When Sc3B5C (P-62m) is calculated with r²SCAN (remark: metallic, and in good metals electrons carry most of the heat), the mean sound velocity (Debye average) is 8.17 km/s, the highest acoustic velocity v_max over all propagation directions is 11.96 km/s, the minimum sound velocity over all directions is 7.08 km/s, the characteristic acoustic impedance of the polycrystalline material is 43.6 MRayl and the Cahill minimum thermal conductivity κ_min at 300 K is 1.76 W m-1 K-1.